Within PBEsol, Pt<sub>3</sub>CuAl<sub>6</sub> (P3m1) is found to have a N(E) within ~0.2 eV of E<sub>F</sub> of 0.192 states/eV per atom, a G<sub>Hill</sub> of 80.35 GPa, a polycrystalline Young's modulus (Hill) of 204.4 GPa, a C11 of 245.7 GPa, a C12 of 99.44 GPa and a C13 of 88.74 GPa.
Bi substituting for Sb in Ga4SnSb2Se (I-42m) (1 in 10) was studied in r²SCAN+D3(BJ)+SOC (remark: doubtful: it includes the strain energy of another functional's geometry), where its ΔE<sub>sub</sub> equals 0.57 eV.
Within HSE06, CaY<sub>2</sub>ZrP<sub>4</sub> (P2/m) is found to have a N(E) within ~0.4 eV of E<sub>F</sub> of 0.097 states/eV per atom.
Within HSE06, a (100) film of Ta2WMn (about 9 Å thick ({110} on the underlying cubic axes), with Cu for the outermost Mn) is found to have a theoretical E<sub>g</sub> of 0.00 eV.
A 2D sheet of VSnPtSe<sub>6</sub> (Cm) (layer number N = 1) was studied in r²SCAN+D3(BJ), where its largest atomic spin magnetic moment equals 1.339 μB.
The (110) surface of RuIrO<sub>4</sub> (I4<sub>1</sub>md) (6.7 Å thick) was studied in PBEsol+DMFT, where its largest long-lived d-shell local moment in the paramagnetic state equals 0.608 μB, its largest equal-time local magnetic moment of any d shell equals 1.673 μB and its mass enhancement m*/m equals 1.266.
The (11-20) surface of La2RhAs2 (P63/mmc) (8.5 Å film) was studied in HSE12, where its E<sub>vac</sub> − E<sub>F</sub> equals 3.69 eV.
Hf<sub>5</sub>ZrCo<sub>2</sub> (Cm) was studied in LDA (remark: doubtful: it includes the strain energy of another functional's geometry), where its heat of formation equals -0.24 eV atom⁻¹.
A neutral Ga vacancy in CaAu6Ga2 (P-31m) (27-atom cell, from the pure elements) was studied in SevenNet-0 (machine-learned potential), where its E<sub>f</sub> equals 0.90 eV.
The (110) surface of Pt2Ag3 (P42/m) (8.9 Å film) was studied in optB88-vdW, where its N(E) within ~0.2 eV of E<sub>F</sub> equals 0.606 states/eV per atom.
Within PBEsol, the (11-20) surface of InBiSe<sub>2</sub> (R3m) (8.4 Å thick) is found to have a surface energy of 0.33 J/m2.
Within HSE06, a neutral Zr interstitial in Zr2C (P-3m1) (27-atom cell, C-rich) (remark: doubtful: it includes the strain energy of another functional's geometry) is found to have an E<sub>f</sub> of 6.48 eV.
Within HSEsol, a neutral Ni monovacancy in MgHfNi<sub>4</sub> (F-43m) (simulation box of 24 atoms) is found to have a N(E) within ~0.4 eV of E<sub>F</sub> of 0.453 states/eV per atom.
The (010) surface of MgCd<sub>3</sub>S<sub>3</sub>Se (Cm) (6.2 Å thick) was studied in r2SCAN, where its surface energy equals 0.51 J/m2.
Within PET-OMat-S (machine-learned potential), La<sub>2</sub>Y<sub>4</sub>Li<sub>5</sub>Ag (I4/mmm) is found to have a v<sub>t</sub> (polycrystal) of 1.850 km/s and a Debye temperature Θ<sub>D</sub> from the average sound velocity of 206.7 K.
The (110) surface of Ti<sub>4</sub>NO (I4<sub>1</sub>md) (12.3 Å thick) was studied in r2SCAN, where its mean distance to the closest neighbouring atom equals 2.047 angstrom, its z<sub>max</sub> − z<sub>min</sub> of the slab's atomic positions equals 11.39 angstrom and its closest atom–atom distance equals 1.950 angstrom.
Pt substituting for Rh (site 3 of 3) in LaRh3 (C2/m) (1 in 27) was studied in rev-vdW-DF2 (remark: doubtful: it includes the strain energy of another functional's geometry), where its ΔE<sub>sub</sub> equals -0.75 eV.
A Cl dopant on a S site (site 3 of 4) in WSnS<sub>4</sub> (P-3m1) (1/24 substitution) was studied in PET-OMat-S+D3(BJ) (machine-learned potential), where its ΔE<sub>sub</sub> equals 0.62 eV.
ScIn<sub>3</sub>GaN<sub>5</sub> (R3m) was studied in PET-OMat-S (machine-learned potential), where its heat of formation equals -0.37 eV atom⁻¹.
Within BEEF-vdW, As substituting for Ta in theta-TaN (P-6m2) (1 in 18) is found to have a N(E) within ~0.4 eV of E<sub>F</sub> of 0.108 states/eV per atom.
HfSn<sub>3</sub>O<sub>8</sub> (P2) was studied in HSE06, where its D<sub>calc</sub> equals 7.697 g/cm³, its mean distance to the closest neighbouring atom equals 2.030 angstrom, its unit-cell parameter a equals 4.782 angstrom, its lattice parameter b equals 5.728 angstrom, its c equals 5.219 angstrom and its β angle of the conventional unit cell equals 90.61 °.
Within r2SCAN, a neutral Ga monovacancy (5-fold site) in Y<sub>2</sub>AgCu<sub>4</sub>Ga<sub>3</sub> (P-4m2) (simulation box of 30 atoms) is found to have a N(E) within ~0.4 eV of E<sub>F</sub> of 0.505 states/eV per atom.
Within vdW-DF-C09, TaCu<sub>3</sub>Zn<sub>2</sub> (P4/mmm) is found to have a N(E) within ~0.4 eV of E<sub>F</sub> of 0.413 states/eV per atom.
Within DD-PBE0, a Bi dopant on a Te site (next to 3 Ca, 1 Pb and 2 Sr) in SrCa<sub>2</sub>PbTe<sub>4</sub> (P2/m) (1/16 substitution) (remark: doubtful: the step to a band edge, which was taken from another method's bands, may not hold here) is found to have a theoretical energy gap between occupied and unoccupied states of 0.000 eV.
Ti<sub>2</sub>Mo<sub>3</sub> (R-3m) was studied in PBEsol, where its N(E) within ~0.4 eV of E<sub>F</sub> equals 1.008 states/eV per atom.
Within PBEsol, the (001) surface of KGaSe2 (C2/c) (10.7 Å film) is found to have a surface energy of 0.35 J/m2.
A neutral H interstitial in SrMo2Si2C (P4/mmm) (24-atom cell) was studied in r2SCAN, where its largest host-atom relaxation distance equals 0.080 angstrom.
Mg<sub>3</sub>Ga (Fmmm) was studied in r²SCAN+D3(BJ), where its N(E) within ~0.4 eV of E<sub>F</sub> equals 0.362 states/eV per atom.
Within PBEsol+DMFT, K<sub>2</sub>TiFeO<sub>6</sub> (P4mm) is found to have a largest long-lived d-shell local moment in the paramagnetic state of 2.643 μB and a largest equal-time local magnetic moment of any d shell of 2.966 μB.
Within r2SCAN, Sc<sub>4</sub>Ru<sub>3</sub>Pd (P4/mmm) is found to have a N(E) within ~0.4 eV of E<sub>F</sub> of 0.534 states/eV per atom.
Within PET-OMat-S (machine-learned potential), Sc<sub>6</sub>NiPt<sub>3</sub>Cu<sub>6</sub> (P-6) is found to have a heat of formation of -0.56 eV atom⁻¹.
Within PET-OMat-S (machine-learned potential), the (001) surface of TaPt<sub>8</sub> (I4/mmm) (3.9 Å thick) is found to have a surface energy of 2.02 J/m2.